First-principles data

Au4InSi [P-1], (100) surface, 13.4 Å film by r²SCAN (remark: doubtful: it includes the strain energy of another functional's geometry) → surface energy 0.56 J/m2
tetragonal ordered LaAs₀.₅Sb₀.₅(110) [P4/mmm], 9.4 Å film by r2SCAN+D3(BJ)-ATM → surface energy 0.67 J/m2
hexagonal La-Ru compound LaRu(112̄0) [P6₃/mmc], 4.9 Å film by r²SCAN → surface energy 1.00 J/m2
cubic Co-Ni-Zn compound CoNiZn₂(110) [Fm3̄m], 8.0 Å film by PET-OMat-S (machine-learned potential) → surface energy 1.59 J/m2